Calculated properties

V2CoRh (space group P4/mmm) was studied in r2SCAN meta-GGA, where its bulk modulus equals 222 GPa.

tetragonal Zr2AuAl (space group I4/mmm) was studied in r2SCAN meta-GGA, where its energy of formation equals -0.51 eV/atom.

Within r2SCAN meta-GGA, monoclinic AgCuO2 (space group P21/c) is found to have an elastic constant (C44) of 30.8 GPa, an elastic constant (C55) of 46.7 GPa, an elastic constant (C66) of 45.0 GPa, an elastic constant (C15) of 28.1 GPa, an elastic constant (C25) of 8.5 GPa and an elastic constant (C35) of -37.0 GPa.

cubic MnFeNiSn (space group F-43m) was studied in r2SCAN meta-GGA, where its mean Bader basin volume (Mn) equals 11.6 Å³, its mean Bader basin volume (Fe) equals 12.8 Å³, its mean Bader basin volume (Ni) equals 13.3 Å³ and its mean Bader basin volume (Sn) equals 17.1 Å³.

Within r2SCAN+rVV10, orthorhombic CrSAt (space group Pmmn) is found to have a hole mass (along a) of 0.27 m_e, a hole mass (along c) of 1.1 m_e and a hole mass (along b) of 3.1 m_e.

hexagonal La(BF4)3 (space group P63/m) was studied in r2SCAN meta-GGA, where its energy above hull equals 0.0 meV/atom, its cohesive energy equals 5.50 eV/atom and its density equals 3.13 g/cm³.

Within r2SCAN meta-GGA, orthorhombic BaRu3Sn6 (space group Cmcm) is found to have an elastic constant (C11) of 128 GPa, an elastic constant (C12) of 40.8 GPa, an elastic constant (C13) of 51.5 GPa, an elastic constant (C22) of 134 GPa, an elastic constant (C23) of 23.5 GPa and an elastic constant (C33) of 166 GPa.

cubic K2TcCl6 (space group Fm-3m) was studied in r2SCAN+rVV10, where its mean electron mass equals 2.00 m_e.

Within r2SCAN meta-GGA, tetragonal La2MnAuC (space group P4/mmm) is found to have an interband ε2 (3 eV) of 8.2 and an interband ε2 (5 eV) of 7.8.

triclinic TlHgF6 (space group P-1) was studied in r2SCAN+rVV10 shifted to the HSE06 gap, where its refractive index at 589 nm (nearly perpendicular to the ac plane) equals 1.85, its refractive index at 589 nm (at 25° from a) equals 2.07 and its refractive index at 589 nm (at 48° from c) equals 3.14.

Within r2SCAN meta-GGA, rhombohedral CuScS2 (space group R3m) is found to have a mean Bader charge (Cu) of 0.53 e, a mean Bader charge (Sc) of 1.82 e and a mean Bader charge (S) of -1.18 e.

Within r2SCAN+rVV10, La6P3OS2 (space group C2/m) is found to have a states at the Fermi level of 0.35 per eV per atom.